Calculated properties

baddeleyite-type HfO₂, F_O–Lu_Hf pair, charge -1, spin 1/2, on the O site with 3 Hf at a mean 2.08 Å, about C1 symmetry, nucleus: Hf with 6 O at 2.07 to 2.28 Å and 1 F at 2.16 Å, with the most spin / r2SCAN on HSE06 geometries (remark: hardly checked against measurements for such a metal; the orbital term is left out, and may be large; the isotropic part lacks core polarization) / ¹⁷⁷Hf Fermi contact hyperfine interaction: -13.1 MHz / dipolar ¹⁷⁷Hf hyperfine coupling constant T (A∥ = a_iso + 2T): 5.53 MHz
HfZrO₄ (space group No. 7), Al_Zr–F_O pair, polar orthorhombic phase, Hf and Zr in alternate (001) planes, charge -1, spin 1/2, on the O site with 1 Hf and 2 Zr at a mean 2.11 Å, about C1 symmetry, nucleus: Hf with 7 O at 2.06 to 2.28 Å, 3.57 Å from the atom with the most spin / r2SCAN on HSE06 geometries (remark: hardly checked against measurements for such a metal; the isotropic part lacks core polarization) / ¹⁷⁷Hf Fermi contact hyperfine interaction: 6.99 MHz / dipolar ¹⁷⁷Hf hyperfine coupling constant T (A∥ = a_iso + 2T): 0.38 MHz